Simulation summary

With rev-vdW-DF2, we obtain for an ordered monolayer of the phosphonic acid C11H23O3P (R-PO(OH)2 → RPO3H* + H*, R = undec-10-enyl, H* on a surface anion) on adsorbate-free Cu2O(111) (remark: this kind of calculation missed its lab check; a non-stoichiometric surface may be more stable; at one density or more, not every molecule is bonded to the surface; at one density or more, protons moved, so the layer isn't quite the equation's product; at one density or more, includes a rearrangement of the surface) a packing density with the lower energy per molecule (3.23 vs. 4.84) of 3.23 molecules/nm².

Calculations on an ordered monolayer of the phosphonic acid C12H11O3P (R-PO(OH)2 → RPO3H* + ½ H2, R = biphenyl-4-yl) on clean Mo(110) with optB88-vdW on rev-vdW-DF2 geometries (remark: this kind of calculation missed its lab check) yield a grafting density σ with minimum energy per molecule (σ = 3.58, 4.09 or 4.77) of 4.77 molecules/nm².

Calculations on an ordered monolayer of the phosphonic acid C6H7O3P (R-PO(OH)2 → RPO3H* + ½ H2, R = phenyl) on clean Ru(0001) with optB88-vdW on rev-vdW-DF2 geometries (remark: this kind of calculation missed its lab check) yield a grafting density σ with minimum energy per molecule (σ = 3.17, 3.97 or 4.54) of 3.97 molecules/nm².

With optB88-vdW on rev-vdW-DF2 geometries, we obtain for an ordered monolayer of C6H6O (R-OH → RO* + H*, R = phenyl, H* on a surface anion) on clean alpha-Al2O3 (0001) (remark: this kind of calculation missed its lab check) a grafting density σ with minimum energy per molecule (σ = 2.56, 3.41 or 5.11) of 2.56 molecules/nm².

With BEEF-vdW on rev-vdW-DF2 geometries, we obtain for an ordered monolayer of the carboxylic acid C7HF5O2 (R-COOH → RCOO* + ½ H2, R = pentafluorophenyl) on clean Cu(111) (remark: this kind of calculation missed its lab check) a grafting density σ with minimum energy per molecule (σ = 2.6, 3.04 or 3.64) of 3.64 molecules/nm².

With BEEF-vdW on rev-vdW-DF2 geometries, we obtain for an ordered monolayer of the phosphonic acid C6H6F9O3P (R-PO(OH)2 → RPO3H* + H*, R = 1H,1H,2H,2H-perfluorohexyl, H* on a surface anion) on bare monoclinic HfO2(-111) (remark: this kind of calculation missed its lab check; at one density or more, protons moved, so the layer isn't quite the equation's product) a packing density with the lower energy per molecule (2.29 vs. 3.44) of 2.29 molecules/nm².

With rev-vdW-DF2, we obtain for an ordered monolayer of the thiol C10H5F17S (R-SH → RS* + H*, R = 1H,1H,2H,2H-perfluorodecyl, H* on a surface anion) on bare anatase TiO2(101) (remark: this kind of calculation missed its lab check; at one density or more, protons moved, so the layer isn't quite the equation's product) a grafting density σ with minimum energy per molecule (σ = 2.07, 2.58 or 3.45) of 2.58 molecules/nm².

Calculations on an ordered monolayer of the carboxylic acid C3H6O2 (R-COOH → RCOO* + ½ H2, R = ethyl) on bare Co(0001) with BEEF-vdW on rev-vdW-DF2 geometries (remark: this kind of calculation missed its lab check) yield a grafting density σ with minimum energy per molecule (σ = 3.81, 4.76 or 5.44) of 4.76 molecules/nm².

Calculations on an ordered monolayer of the carboxylic acid C9H18O2 (R-COOH → RCOO* + H*, R = octyl, H* on a surface anion) on bare (-111) surface of the monoclinic polymorph of ZrO2 with BEEF-vdW on rev-vdW-DF2 geometries (remark: this kind of calculation missed its lab check) yield a packing density with the lower energy per molecule (2.25 vs. 4.51) of 2.25 molecules/nm².

With optB88-vdW on rev-vdW-DF2 geometries, we obtain for an ordered monolayer of the aminosilane C22H49NSi (O-H* + R-SiMe2(NMe2) → O-SiMe2R* + HNMe2, R = octadecyl) on 4H-SiC(0001), with one OH on each top Si atom (remark: this kind of calculation missed its lab check; on the hexagonally stacked one of this polytype's two terraces) a grafting density σ with minimum energy per molecule (σ = 2.04, 2.44 or 3.05) of 2.04 molecules/nm².

With r²SCAN+rVV10 on rev-vdW-DF2 geometries, we obtain for an ordered monolayer of the alkyne C12H5F17 (Si-H* + R-C≡CH → Si-CH=CHR*, R = 1H,1H,2H,2H-perfluorodecyl) on dimerized Si(100)-(2×1) with each dimer atom's dangling bond saturated by one H (remark: this kind of calculation missed its lab check) a packing density with the lower energy per molecule (2.26 vs. 3.38) of 3.38 molecules/nm².

With rev-vdW-DF2, we obtain for an ordered monolayer of the amine C18H39N (R-NH2 → RNH2*, R = octadecyl) on bare W(110) (remark: this kind of calculation missed its lab check) a grafting density σ with minimum energy per molecule (σ = 3.54, 4.04 or 4.72) of 3.54 molecules/nm².

With rev-vdW-DF2, we obtain for an ordered monolayer of the thiol C4H10S (R-SH → RS* + H*, R = butyl, H* on a surface anion) on bare wurtzite ZnO(10-10) (remark: this kind of calculation missed its lab check) a grafting density σ with minimum energy per molecule (σ = 2.98, 3.98 or 4.47) of 2.98 molecules/nm².

With r²SCAN+rVV10 on rev-vdW-DF2 geometries, we obtain for an ordered monolayer of the carboxylic acid C13H10O2 (R-COOH → RCOO* + ½ H2, R = biphenyl-4-yl) on adsorbate-free TiN(100) (remark: this kind of calculation missed its lab check) a grafting density σ with minimum energy per molecule (σ = 3.2, 3.74 or 4.48) of 4.48 molecules/nm².

Calculations on an ordered monolayer of the carboxylic acid C7H6O2 (R-COOH → RCOO* + H*, R = phenyl, H* on a surface anion) on bare (001) surface of the monoclinic polymorph of WO3 with rev-vdW-DF2 (remark: this kind of calculation missed its lab check; at one density or more, protons moved, so the layer isn't quite the equation's product) yield a packing density with the lower energy per molecule (1.84 vs. 3.69) of 3.69 molecules/nm².

With BEEF-vdW on rev-vdW-DF2 geometries, we obtain for an ordered monolayer of the carboxylic acid C9H18O2 (R-COOH → RCOO* + ½ H2, R = octyl) on bare Ag(111) (remark: this kind of calculation missed its lab check) a grafting density σ with minimum energy per molecule (σ = 3.97, 4.63 or 5.56) of 3.97 molecules/nm².